First-principles data

*Mo(PF3)2 → *Mo(PF3) + *PF3 on β-Mo2N(001) (Mo/N-terminated)
functional: optB88-vdW//rev-vdW-DF2
remark: this method puts whole depositions too far uphill
surface reaction energy ΔE, each adsorbate in its own cell: 0.45 eV

single Pb atom on suspended 1H-MoS2 monolayer with three S-column vacancies surrounding a single ring, relaxed adsorbed position, 75 atoms per periodic cell of the sheet
functional: r2SCAN+rVV10
highest occupied level relative to vacuum on the atom side: -5.73 eV
energy of the lowest unoccupied state referenced to the atom-side vacuum level: -4.80 eV

W(110)/amorphous Al2O3/W(110) with an excess of 6.2 O atoms nm⁻², O atom (bonded to 3 Al at 1.78 to 1.92 Å; 2.5 Å from the defect's centre; 3.7 Å into the amorphous Al2O3 from the electrode's outer plane) at an O vacancy (1.4 Å outside the electrode's outer plane) in a stack
functional: PBEsol ΔSCF on r2SCAN geometries
remark: atoms' shifts narrowly missed their lab check; one small model of the interface; the stack has a lower, rebuilt form
O 1s binding energy shift with respect to the same atom without the defect: -0.21 eV
initial-state component of the O 1s CLS vs. the same atom in the defect-free cell: -0.03 eV
core-hole screening contribution to the O 1s shift with respect to the same atom in the absence of the defect: -0.18 eV

amorphous In-Ga-Zn-O (In:Ga:Zn = 1:1:4), Zn atom (bonded to 4 O; 2.68 Å from the defect) at an O vacancy with one H 3.6 Å away (charge -1; as H on metal; the missing O was bonded to 2 In and 2 Zn; the metals nearest to the vacant site are In at 1.8 Å, In at 2.1 Å, Zn at 2.3 Å, Zn at 2.4 Å and In at 3.5 Å)
functional: DFT (r2SCAN)
remark: not checked against measurements; a learned potential made the glass; it may ionize in a larger cell; metals trap two of the electrons, and in HSE06 such forms are almost never as stable as charge +1; without the cell's charged background, about 0.2 eV higher per unit of positive charge; with the core hole its sign may differ
Zn 1s XPS binding energy shift (initial-state approximation) referenced to the mean of all Zn sites in the defect-free film: -0.15 eV
ΔEB(Zn 1s, initial state) with respect to the same site in the defect-free cell: -0.09 eV

amorphous SiO2 with 4.1 OH per nm², band of the Mo-Cl stretch of Cl bonded to Mo (one mode per cell) at the reacting site before the step O-H* + (O)2MoCl3* → (O)3MoCl2* + HCl (earlier: MoCl5 binds at O-H and loses Cl as HCl, then the grafted group loses Cl as HCl to another O-H), 1.5 nm² cell
functional: DFT-PBEsol
remark: such values missed their lab check in r2SCAN+rVV10; one small patch, and a learned potential made the glass; less sure, as it couples to atoms that were held
wave number (harmonic): 423 cm-1

an O vacancy in amorphous In-Si oxide (In:Si = 5:1)
functional: hybrid DFT (HSE06)
remark: a learned potential made the glass; probably too shallow; leaves out levels buried in the valence band; some of its traps are shallow in r2SCAN, and may ionise in a larger cell
standard deviation over sites of the occupied Kohn-Sham defect level, charge 0: 0.48 eV

bixbyite indium(III) oxide, iridium incorporated on the indium sublattice (Ir_In), charge +3, spin 3/2, on the In site with 6 O at a mean 2.18 Å, about S6 symmetry, nucleus: In with 6 O at 2.16 to 2.24 Å, 5.08 Å from the atom with the most spin, mean of 6 alike
functional: hybrid DFT (HSE06)
remark: the isotropic part lacks core polarization
smallest-magnitude principal value of the ¹¹⁵In hyperfine tensor: -3.75 MHz
A(¹¹⁵In) principal value (second largest in magnitude): -4.00 MHz
principal ¹¹⁵In hyperfine coupling constant of largest magnitude: -4.12 MHz

interstitial O near the interface of amorphous ZrO2 on amorphous Al2O3, 2.7 Å into the amorphous ZrO2 from interface 1, bonded to 1 Al + 1 O at charge +2, bonded to 3 Al at charge -2
functional: TASK
remark: one site in one model; includes a wider rearrangement of the stack; the defect moves or rebonds away from this site; not converged with the cell's size; its depth differs with its charge; the same calculation in HSE06 missed its lab check
effective Hubbard correlation energy U of the defect at charge 0: 0.32 eV
effective Hubbard correlation energy U of the defect at charge -1: 0.05 eV